Simulation summary

With HSE06-D3(BJ)//r2SCAN+rVV10, we obtain for the etch step (*CH2)(*O)2SiF + HCl(g) → (*O)2SiClF + *CH3 (HCl breaking the Si-C back bond; CH2 in place of one of the site's O neighbours) on α-cristobalite SiO₂(101) with 4.9 single Si-OH groups per nm² (1.63 nm² cell) (remark: r2SCAN+rVV10 missed its lab check on barriers) an activation energy Ea, referenced to the adsorbed state of 2.40 eV, a saddle-point energy relative to the separated reactants of 1.91 eV and an activation energy of the reverse reaction of 1.64 eV.